crystal & space group & system & method & remark & result \\
\hline
In1 La1 Ru1 & P31m, trigonal & neutral In antisite on the Ru site (In$_\text{Ru}$) (next to 6 In and 3 La), 27-atom cell, μ$_{i}$ = μ$_{i}$(pure element) & PBEsol & - & formation energy -0.29 eV \\
Ca2 Ni1 Sn2 & C2/m, monoclinic & Al dopant on a Sn site (Al$_\text{Sn}$) (9-fold site), substitution level 1/12 & HSE06 & - & density of states within about 0.4 eV of the Fermi level 0.423 states/eV per atom \\
C1 N1 Sc3 Sn1 & P$\bar{3}$m1, trigonal & neutral Sc antisite on the Sn site (Sc$_\text{Sn}$), 36-atom cell, μ$_{i}$ = μ$_{i}$(pure element) & optB88-vdW & doubtful: it includes the strain energy of another functional's geometry & formation energy 1.37 eV \\
Cd6 Mg1 S2 Te8 Zn3 & P1, triclinic & - & r2SCAN & - & volume 30.7 Å³/atom \\